ωB97X-D3(BJ) run on gas-phase silylation SiHCl3 + SiHCl3 → Si2Cl6 + H2 finished: H-Si distance (reacting bond in the reactant) = 1.47 Å, H-Si Mayer bond order (reacting bond in the reactant) = 0.94, Hirshfeld charge on the Si in the reactant = 0.35 e
ωB97X-D3(BJ) run on transition state for gas-phase addition of SiH4 to MoOCl3 to form Mo(SiH3)(OH)Cl3, on the doublet potential energy surface finished: breaking hydrogen–silicon bond distance = 2.00 Å, Mayer bond order (MBO) of the H–Si bond being broken = 0.26, length of the developing molybdenum–silicon bond = 2.64 Å, MBO(Mo···Si) for the bond being formed = 0.72, length of the developing hydrogen–oxygen bond = 1.25 Å, MBO(H···O) for the bond being formed = 0.46
ωB97X-D3(BJ) run on the gas-phase silylation Ni(acac)2 + SiH4 → Ni(SiH3)(acac) + Hacac, Hacac: acetylacetone (enol), acac: acetylacetonate finished: length of the reacting H–Si bond in the second reactant = 1.48 Å, Mayer bond order of the second reactant's reacting hydrogen–silicon bond = 0.96
ωB97X-D3(BJ) run on formation of Mo(SiH3O)(OH)Cl2 from MoO2Cl2 and SiH4 via gas-phase addition finished: H···Si separation in the product after cleavage of this bond = 4.83 Å, product Mayer bond order for the broken hydrogen–silicon bond = 0.00, length of the newly formed H–O bond in the product = 0.97 Å, H-O Mayer BO (bond formed, product) = 0.93, length of the newly formed Si–O bond in the product = 1.67 Å, Si-O Mayer BO (bond formed, product) = 0.99